Computed values

- Co2SiGe (Cm): DFT (LDA) (remark: doubtful: it includes the strain energy of another functional's geometry) ΔH_mix relative to CoGe (C2/m) and CoSi (C2/m) 16.07 meV atom⁻¹